Simulation summary

Formula & Case & Functional & Remark & Fermi level, counted upwards from the conduction band minimum, at which the ion takes two electrons and parts into a neutral O vacancy and a distant ion (charge +1) [eV] \\
\hline
fluorine incorporated in place of oxygen in the amorphous InGaZnO$_4$ network & at an O site originally bonded to Ga at 1.92 Å, Zn at 1.94 Å, Zn at 1.99 Å, Zn at 2.06 Å & HISS & a learned potential made the glass; not checked against measurements; one site in one model & 0.38 \\